The (100) face of zinc antimonide ZnSb<sub>2</sub> in P2<sub>1</sub>/c (d<sub>slab</sub> = 9.8 Å) was studied in r²SCAN+SOC (remark: doubtful: it includes the strain energy of another functional's geometry), where its specific surface energy equals 0.29 J/m².
The (100) surface of KAg2PSe4 in I-42m (13.7 Å film) was studied in hybrid DFT (HSE06), where its specific surface energy equals 0.14 J/m².
Within HISS+SOC, the (110) face of MgYNiCu intermetallic in F-43m (d<sub>slab</sub> = 11.4 Å) (remark: doubtful: it includes the strain energy of another functional's geometry) is found to have a specific surface energy of 1.07 J/m².
The (010) face of titanium platinum nickel silicide Ti<sub>3</sub>Pt<sub>2</sub>NiSi<sub>3</sub> in Imm2 (d<sub>slab</sub> = 12.2 Å) was studied in DFT (PBEsol), where its specific surface energy equals 2.28 J/m².
Within MACE-MPA-0 (machine-learned potential), the (110) face of TaPd intermetallic in P4/mmm (d<sub>slab</sub> = 7.9 Å) is found to have a specific surface energy of 2.31 J/m².
lithium orthoniobate (100) in I4/mmm (d<sub>slab</sub> = 8.2 Å) was studied in DFT (r2SCAN), where its specific surface energy equals 0.48 J/m².
Within PET-OMAD-S+D3(BJ) (machine-learned potential), the (010) surface of Rb5H3Cl2 in C2/m (4.3 Å film) (remark: doubtful: the cells may differ in a second way, such as a distortion that only some of them made, so their differences needn't come from the stated change) is found to have a specific surface energy of 0.29 J/m².
The (100) face of Ir<sub>3</sub>RhAl<sub>4</sub> intermetallic in I4/mmm (d<sub>slab</sub> = 4.2 Å) was studied in DFT (r2SCAN), where its specific surface energy equals 2.32 J/m².